Simulation summary

crystal, symmetry, functional, Hill-averaged shear modulus GH [GPa], aggregate Young's modulus Y (VRH) [GPa], highest Γ-point phonon frequency of the simulation cell [cm^-1], ΔE_mix vs. F-43m TiPtGe and F-43m TiIrGe [meV per atom], ν (Hill average), longitudinal sound velocity vl (polycrystalline) [km s⁻¹]
Ti4Ir3PtGe4, P-43m, PET-OMAD-S (machine-learned potential), 30.56, 86.10, 269.5, -7.757, 0.408, 4.418